Simulation summary

At the r²SCAN-L level, Au [Im-3m] shows a density of electronic states g(E) within roughly 0.4 eV on either side of the Fermi level of 0.283 states/eV per atom.
According to SOGGA11, VRuCoGa [P4mm] has a density of electronic states g(E) within roughly 0.4 eV on either side of the Fermi level of 0.995 states/eV per atom, an electron spin polarization in an energy window around EF of 15.26 % and a largest atomic spin magnetic moment of 0.500 μ_B.
According to PBEsol, a neutral Si vacancy (5-fold site) in La2Pt4CuSi3 [C222] (40-atom cell) has a density of electronic states g(E) within roughly 0.4 eV on either side of the Fermi level of 0.537 states/eV per atom.
According to rVV10, WOI3 [P42/mnm] has a density of electronic states g(E) within roughly 0.4 eV on either side of the Fermi level of 0.678 states/eV per atom.